DFT results

We ran HSE06+SOC on the AlAsSb (Sb content 43.75%)–InAlAs (In content 31.25%) heterointerface on InP(001) and found that its conduction band offset E_c(In0.3125Al0.6875As) − E_c(AlAs0.5625Sb0.4375) is -0.069 eV, its valence band offset E_v(AlAs0.5625Sb0.4375) − E_v(In0.3125Al0.6875As) is 0.225 eV, its calculated band gap E_g of AlAs0.5625Sb0.4375 is 1.553 eV and its calculated band gap E_g of In0.3125Al0.6875As is 1.709 eV. When the GaN–AlN heterointerface on AlN(0001) is calculated with HSE06+SOC (remark: this method failed a lab check: barrier for holes), the valence band offset E_v(GaN) − E_v(AlN) is 0.894 eV. Experiment gives the interface of AlN with GaN a valence band offset of 0.7 eV (in size, XPS). When SrVO3 on GaSb(001) is calculated with r2SCAN, the specific interface energy γ_i is -0.40 J m⁻². When tetragonal NbP (103) deposited on monoclinic MgGeO3 (110) is calculated with r2SCAN+rVV10 (remark: this method failed a lab check: work of separation), the work of separation is 0.59 J m⁻². We ran r2SCAN+rVV10 on the Au (111)/CuAl2-type Ta2Si (101) interface and found that its work of separation is 3.23 J m⁻², its work of adhesion W_ad (at most 2γ_metal) is 2.45 J m⁻², its angle of contact is 0 degrees and its equilibrium interface separation d_eq is 1.95 Å. When rhombohedral ScBO3 (10-14) deposited on trigonal Li2ZrF6 (10-10) is calculated with r2SCAN+rVV10, the work of separation is 0.66 J m⁻², the smallest cross-interface atomic separation is 1.86 Å and the interfacial dipole energy is 1.38 eV. We ran r2SCAN on Pd on c-BN(110) and found that its specific interface energy γ_i is 3.31 J m⁻². We ran r2SCAN with HSE06 band edges on VPt on Ge(001) (remark: this method failed its lab check) and found that its Φ_Bn is 0.63 eV and its Φ_Bp is 0.02 eV.